DFT results

Crystal	Symmetry	Case	Functional	Remark	Result
monoclinic ZrO2	P2_1/c	Si in an interstitial position (Si_i), ground-state configuration along the migration path	HSE06	not checked against measurements	lowest principal value of the elastic dipole (positive if it expands the crystal) (charge +4, Fermi level at the valence band top) 1.7 eV; middle principal value of the elastic dipole (positive if it expands the crystal) (charge +4, Fermi level at the valence band top) 15.1 eV; highest principal value of the elastic dipole (positive if it expands the crystal) (charge +4, Fermi level at the valence band top) 22.8 eV
bare cobalt(0001)	-	reaction CoCp2 → Co(C5H5)* + C5H5* (CoCp2 = bis(cyclopentadienyl)cobalt) at a full inhibitor layer of bis(dimethylamino)dimethylsilane (bound by SiMe2(NMe2)2 → SiC6H17N2* + ½ H2; 0.7 per nm²), A = 1.47 nm², P = 10 Pa	transition-state theory on r2SCAN+rVV10	not checked against measurements; from a constrained structure, not a true saddle; the inhibitors move aside, over an unknown barrier; with estimated vibrations	log10 of the net rate per site in s⁻¹, ignoring competing reactions (150 °C) 0.7; log10 of the net rate per site in s⁻¹, ignoring competing reactions (250 °C) 0.3; log10 of the net rate per site in s⁻¹, ignoring competing reactions (350 °C) 0.1
hydrogen-covered Si(001) with a (2×1) reconstruction	-	reaction SiH3CH3(g) + H* → SiH2CH3* + H2(g) (exchange with a surface group; the two bonds swap partners) at a surface Ge atom next to Ge, computational cell spanning 2.36 nm^2	HSE06-D3(BJ)//r2SCAN+rVV10	not checked against measurements	activation barrier (from the adsorbed state) 2.02 eV; transition-state energy (relative to the separated reactants) 1.67 eV; reverse barrier (from the adsorbed products) 2.13 eV; overall barrier (largest rise from any state to a later one, desorption included) 2.02 eV
one Ar atom on free-standing graphene with a six-atom hole (one ring) whose 6 rim atoms are replaced by O	-	-	HSE06-D3(BJ) on r2SCAN+rVV10 geometries	r2SCAN+rVV10 missed its lab check on the few such cases measured; partly strain, at r2SCAN+rVV10's lattice constant	energy relative to the free gas (at the transition state for passing through) 0.37 eV; barrier to pass through the sheet from its physisorption well 0.48 eV
XeF2 on an amorphous SiO2 surface with an Si-CH3 density of 4.1 nm⁻²	-	undissociated, 0.69 molecules/nm²	r2SCAN+rVV10 in VASP	not checked against measurements; one small patch, and a learned potential made the glass; at best metastable, as a reacted form is lower in r2SCAN+rVV10	adsorption energy (negative if bound) -0.49 eV
gas-phase reaction ZrH → Zr + H	-	-	r2SCAN-D4//PBE0-D3(BJ)	not checked against measurements; spin-orbit coupling is treated only roughly; a ground state's spin is unsure	bond dissociation enthalpy at 298 K 284.4 kJ/mol
acid ionization [Cu(SO4)(H2O)5](aq) ⇌ H⁺(aq) + [Cu(SO4)(OH)(H2O)4]⁻(aq)	-	ligand, in any protonation state: sulfate	ωB97M-V/SMD//B3LYP-D4 with 12 explicit outer waters	this method missed its lab check; the method's mean absolute error on like measurements is 1.6 log units	pKa at 25 °C 6.7; standard Gibbs energy of reaction at 25 °C 38.4 kJ/mol
β-Si3N4(0001) surface with 6.0 NH2/nm² and 6.0 NH/nm²	-	reaction N-SiH2I* + NH2 → N-SiHI* + NH3 (hydrogen abstraction by a radical; following N-H* + SiH2I2 → N-SiH2I* + HI; the grafted Si is bonded to one NH of the surface), computational cell spanning 1.50 nm^2	transition-state theory on r2SCAN+rVV10	not checked against measurements	log10 of the rate of crossing the barrier in s⁻¹ (from the gas at 1 Torr, per free site, 100 °C) 5.0; log10 of the rate of crossing the barrier in s⁻¹ (from the gas at 1 Torr, per free site, 200 °C) 4.6; log10 of the rate of crossing the barrier in s⁻¹ (from the gas at 1 Torr, per free site, 300 °C) 4.4; log10 of the rate of crossing the barrier in s⁻¹ (from the gas at 1 Torr, per free site, 400 °C) 4.3; log10 of the rate constant of crossing the barrier in s⁻¹ (from the adsorbed state, 100 °C) 10.8; log10 of the rate constant of crossing the barrier in s⁻¹ (from the adsorbed state, 200 °C) 10.9
gaseous tris(N,N'-diisopropylformamidinato)yttrium (Y(iPr-fmd)3)	-	C atom (bonded to 3 H and C; one of 12 alike), isolated molecule	r2SCAN ΔSCF on r2SCAN+rVV10 geometries	its lab check passed, but lacked some of these elements	core-level C 1s binding energy (from the vacuum level, calibrated to one measured line) 289.88 eV; core-level C 1s binding-energy shift (relative to C bonded to 4 H in gaseous CH4) -0.96 eV; initial-state part of the C 1s shift (relative to C bonded to 4 H in gaseous CH4) 0.05 eV; final-state (screening) part of the C 1s shift (relative to C bonded to 4 H in gaseous CH4) -1.01 eV
a-HfO2 (6.7 OH/nm²)	-	reaction O-H* + Ru(tmm)(CO)3 → O-Ru(CO)3(tmm·H)* (Ru(tmm)(CO)3 = tricarbonyl(trimethylenemethane)ruthenium) at a full inhibitor layer of (dimethylamino)trimethylsilane (bound by SiMe3(NMe2) + H* → SiC3H9* + C2H7N; 2.5 per nm²), less one molecule per cell,, 1.19 nm² periodic slab model	ωB97M-V//r2SCAN+rVV10	not checked against measurements; one patch of a glass that a learned potential made	transition-state energy (relative to the separated reactants) 1.06 eV; activation barrier (from the adsorbed state) 1.91 eV; shift of the transition-state energy by the inhibitor (inhibited less uninhibited surface, each at its best site) 0.51 eV; reaction energy (from the separated reactants to the adsorbed products) -0.36 eV
InGaZnO4 in the amorphous phase	-	O atom (bonded to 2 In and 2 Ga; 3.59 Å from the defect) at interstitial H (charge -1; as a hydroxyl; nearest metals Ga at 2.5 Å, In at 2.6 Å, Zn at 2.8 Å, Zn at 2.9 Å and In at 3.1 Å)	HSE06 on r2SCAN geometries	such values missed their lab check; a learned potential made the glass; it may ionize in a larger cell; metals trap two of the electrons, and in HSE06 such forms are almost never as stable as charge +1	quadrupole coupling C_Q of ¹⁷O 2.77 MHz
otherwise H-covered Si(001)-2×1	-	band of the symmetric B-Cl stretch of Cl bonded to B (mixed with the motion of the slab's own bonds; Si-B stretch of B bonded to two Cl and Si; one mode per cell) at the reacting site after the step BCl3(g) → BCl2* + Cl* (at the two atoms of one dimer (bare Si and bare Si)), 2.4 nm² cell	PBEsol	not checked against measurements; the product may have lower forms; rough, from few k-points	infrared intensity (per cell, summed over both in-plane directions) 1.4 km/mol
gas-phase dissociative electron attachment e⁻ + InMe(tBu) → In(tBu) + CH3⁻	-	-	ωB97M-V//ωB97X-D3(BJ)	not checked against measurements	thermochemical threshold energy at 0 K 1.15 eV
the aqueous cleavage of the Si-N bond of SiF3-NHSiH3 (a cluster model of silicon nitride) by H2F3⁻	-	3 further explicit waters, etchant at 1 mol/L, associative path	PBE0-D3(BJ)/SMD//B3LYP-D4	this method missed its lab check; the change with temperature is unreliable; ωB97M-V's Si-N barriers are far below those from measured etch rates	log10 of the Eyring rate per bond in s⁻¹ (80 °C, 1 mol/L of etchant) 6.4
gaseous Ti(MeCp)F3	-	name: trifluoro(methylcyclopentadienyl)titanium	binary-encounter-Bethe (BEB) theory on Hartree-Fock orbitals with an ωB97M-V threshold	not checked against measurements; Hartree-Fock's electronic state may differ from DFT's	electron-impact ionization rate coefficient (Maxwellian electrons, kT = 2 eV) 2.6e-16 m³/s; electron-impact ionization rate coefficient (Maxwellian electrons, kT = 3 eV) 2.1e-15 m³/s; electron-impact ionization rate coefficient (Maxwellian electrons, kT = 5 eV) 1.5e-14 m³/s; electron-impact ionization rate coefficient (Maxwellian electrons, kT = 10 eV) 9.3e-14 m³/s
CCCC* dissociation into CCC* and C* on the Al/Rh-terminated RhAl(110) surface	-	-	RPBE//rev-vdW-DF2	-	activation barrier from the adsorbed reactant 2.34 eV
amorphous multicomponent oxide with In, Ga and Zn cations in a mole ratio of 1:1:2	-	O vacancy (charge +1; the missing O was bonded to 1 Ga and 3 Zn; nearest metals Ga at 1.8 Å, Zn at 2.1 Å, Zn at 2.2 Å, Zn at 2.2 Å and In at 2.9 Å)	HSE06 on r2SCAN geometries	not checked against measurements; a learned potential made the glass; it may ionize in a larger cell; this form is never the stable one in HSE06	standard deviation of the whole ESR pattern from In, Ga and H hyperfine splittings 40.6 mT; standard deviation of the whole ESR pattern from In, Ga and H hyperfine splittings (without the nucleus that adds most) 12.2 mT; participation ratio of the spin (as a share of a cell of about 160 atoms) 0.064
amorphous multicomponent oxide with In, Ga and Zn cations in a mole ratio of 5:1:3	-	Ga atom (bonded to 4 O at 1.84 to 1.90 Å), quenched sample no. 4, free of defects	HSE06 on r2SCAN geometries	such values missed their lab check; a learned potential made the glass	quadrupole coupling C_Q of ⁷¹Ga -8.7 MHz
corundum-type Ga2O3	-	As replacing Ga (As_Ga), charge state +2, free-carrier scattering neglected, defect concentration 1 × 10²⁰ cm⁻³, directionally averaged	HSE06 (partly with r2SCAN force constants) + T-matrix and Boltzmann transport	the same calculation in r2SCAN missed its lab check on dopants that give free carriers; the defect's scattering is probably a little low	reduction of the lattice thermal conductivity at 300 K 5.9 %; added thermal resistivity at 300 K 4.3 m K/kW
gaseous AlCl2(NMe3)	-	name: dichloro(trimethylamine)aluminium	CCSD(T)//ωB97X-D3(BJ)	not checked against measurements	vertical ionization energy 6.99 eV; adiabatic ionization energy 5.79 eV; vertical electron affinity 0.52 eV; adiabatic electron affinity 1.22 eV; anion vertical detachment energy 2.28 eV
amorphous Ta2O5 with 4.7 OH per nm²	-	reaction [C4H9S]* + Hf(NMe2)4 → NMe2* + [C4H9S]Hf(NMe2)3 (Hf(NMe2)4 = tetrakis(dimethylamido)hafnium) at a full inhibitor layer of butanethiol (bound by BuSH + OH* → C4H9S* + H2O; 3.1 per nm²), 1.27 nm² cell, gas at 10 Pa	transition-state theory on optB88-vdW//r2SCAN+rVV10	not checked against measurements; no saddle was found; one patch of a glass that a learned potential made; the products lie above the transition state; the slab has a lower form; with estimated vibrations	log10 of the reaction probability per collision (250 °C) -1.0
C2H4* dissociation to CH2CH* + H* at the (10-11) surface of ruthenium	-	-	harmonic transition-state theory on r2SCAN+rVV10//rev-vdW-DF2	the same calculation in rev-vdW-DF2 missed its lab check on barriers	log10 of the forward rate constant in s⁻¹ (200 °C) 10.5; log10 of the forward rate constant in s⁻¹ (300 °C) 10.9; log10 of the forward rate constant in s⁻¹ (400 °C) 11.2; log10 of the backward rate constant in s⁻¹ (300 °C, per site at unit coverages) 6.8; log10 of the reaction probability per collision from the gas (300 °C) 0.0
orthorhombic TaNiP	Pnma	at the r2SCAN equilibrium geometry, lattice constants ordered b < a < c	r2SCAN+SOC + Boltzmann transport with a constant mean free path	the same calculation in r2SCAN missed its lab check	ordinary weak-field Hall coefficient at 295 K (negative if electron-like) (field along a) 48.7 ×10⁻¹⁰ m³/C; ordinary weak-field Hall coefficient at 295 K (negative if electron-like) (field along b) 44.1 ×10⁻¹⁰ m³/C; ordinary weak-field Hall coefficient at 295 K (negative if electron-like) (field along c) -32.4 ×10⁻¹⁰ m³/C; ordinary weak-field Hall coefficient at 295 K (negative if electron-like) (averaged over directions) 20.2 ×10⁻¹⁰ m³/C
interstitial O in amorphous In-Ga-Zn oxide (In:Ga:Zn = 2:1:3)	-	Fermi level at the conduction band minimum, against ½O2	HSE06	a learned potential made the glass; not checked against measurements, and a related check on crystals missed	standard deviation over sites of the formation energy (charge 0) 0.25 eV; standard deviation over sites of the formation energy (charge -2) 0.44 eV
BaTiO3 perovskite (2 Y_Ti + 1 O vacancy per 8 f.u.)	-	lowest-energy configuration found, zero stress, space group P1, pseudocubic axes a ≤ b ≤ c, single-domain response at 0 K and constant strain	r2SCAN+rVV10 with PBEsol's Born charges and ε∞	this method missed its lab check	lowest principal static permittivity 21.9; middle principal static permittivity 26.1; highest principal static permittivity 27.1
a-Al2O3 (7.2 OH/nm²)	-	trimethylgallium adsorbed on a full inhibitor layer of (dimethylamino)trimethylsilane (bound by SiMe3(NMe2) + H* → SiC3H9* + C2H7N; 2.7 per nm²), A = 1.11 nm², P = 10 Pa	transition-state theory on rev-vdW-DF2//r2SCAN+rVV10	not checked against measurements; one patch of a glass that a learned potential made; the slab has a lower form; with estimated vibrations	log10 of the equilibrium fractional coverage by the intact molecule, ignoring reactions (250 °C) -7.6
tetragonal TiAl	P4/mmm	S bound to the Ti vacancy	r²SCAN	not checked against measurements; run without spin, though r2SCAN would give the crystal moments	log10 of the vacancies per host atom needed to trap half of the S (100 °C) -31.1; log10 of the vacancies per host atom needed to trap half of the S (400 °C) -17.8; log10 of the vacancies per host atom needed to trap half of the S (800 °C) -11.6
pair of neutral Mn and Ba atoms in vacuum	-	lowest electronic state found, interaction energy divided by the bare nuclear Coulomb repulsion	scalar-relativistic r2SCAN	not checked against measurements	screening function (0.3 Å apart) 0.128; screening function (0.35 Å apart) 0.101; screening function (0.4 Å apart) 0.0808; screening function (0.45 Å apart) 0.0649; screening function (0.5 Å apart) 0.0516; screening function (0.6 Å apart) 0.0333
cubic Ir	Fm-3m	Mn_Ir at the ISF on the (111) plane	RPBE on r2SCAN geometries	not checked against measurements	segregation energy (on the site nearest the fault plane, negative if bound) -0.193 eV
ZrN	Fm-3m	Sn migration by the vacancy mechanism, on N's site, paired with a vacancy of N	optB86b-vdW on r2SCAN geometries	not checked against measurements; activation energies built on it missed their lab check	migration barrier (in all three dimensions) 3.17 eV; top of the highest hop in which the guest moves (above the lowest guest-vacancy pair) 2.43 eV
the gas-phase dissociation B2Br4 → BBr2 + BBr2	-	parent molecule: diboron tetrabromide	B2GP-PLYP-D3(BJ)//ωB97X-D3(BJ)	not checked against measurements	bond dissociation energy at 0 K 4.31 eV
pair of neutral Ti and Br atoms in vacuum	-	lowest-energy electronic solution found, vs. two non-interacting atoms	scalar-relativistic MP2	not checked against measurements	interaction energy (0.4 Å apart) 2615.7 eV; interaction energy (0.45 Å apart) 1828.2 eV; interaction energy (0.5 Å apart) 1316.7 eV; interaction energy (0.6 Å apart) 744.8 eV; interaction energy (0.7 Å apart) 457.8 eV; interaction energy (0.8 Å apart) 291.6 eV